Computed values

an O vacancy near the interface of amorphous SiO2 on β-Ga2O3(010), 0.4 Å into the amorphous SiO2 from interface 1, at a site bonded to 2 Ga + 1 Si; HSE (remark: one site in one model; a metastable level; not converged with the cell's size; this method missed its lab check); (+2/+1) charge transition level above the VBM of β-Ga2O3: 3.75 eV; transition level below conduction band of β-Ga2O3 (+2/+1): 0.44 eV; Fermi level above the amorphous SiO2 VBM at which charge states +2 and +1 have equal formation energy: 4.28 eV; separation between the amorphous SiO2 conduction-band edge and the +2/+1 trap level, EC − Et: 3.19 eV; (+1/0) charge transition level above the VBM of β-Ga2O3: 2.44 eV; transition level below conduction band of β-Ga2O3 (+1/0): 1.76 eV
O vacancy with 2 N in place of 2 O beside it near the interface of amorphous Al2O3 on β-Ga2O3(-201), depth 1.1 Å in β-Ga2O3 (from interface 1); r²SCAN (remark: one site in one model; involves a charge at which two N have bonded as N2 or its anion; the defect moves or rebonds away from this site; includes a wider rearrangement of the stack; the same calculation in HSE06 missed its lab check); (+6/+4) charge transition level above the VBM of β-Ga2O3: 0.90 eV